DFT results

Compound & Symmetry & Case & Theory & Density of electronic states g(E) within roughly 0.2 eV on either side of the Fermi level [states/eV per atom] \\
\hline
WTe$_{2}$ & - & two-dimensional crystal, ΔL/L$_{0}$ = +3% along the in-plane direction orthogonal to a shortest lattice vector, other dimensions clamped & PBE & 0.193 \\
Ge$_{2}$SbGaTe$_{5}$ & P3m1 & - & SCAN & 0.267 \\